Simulation summary

Calculations on the fluorine-vacancy pair (F(O)–V(La)) in hexagonal lanthanum oxide (charge -3, spin 1/2, on the O site with 4 La at a mean 2.39 Å, about Cs symmetry, nucleus: La with 7 O at 2.33 to 2.70 Å, 3.87 Å from the atom with the most spin, mean of 2 alike) with PBEsol on HSE06 geometries (remark: hardly checked against measurements for such a metal; the orbital term is left out, and may be large; the isotropic part lacks core polarization) yield an isotropic part of the ¹³⁹La hyperfine tensor of 17.4 MHz and a b(¹³⁹La) (A∥ = a_iso + 2b) of -0.29 MHz.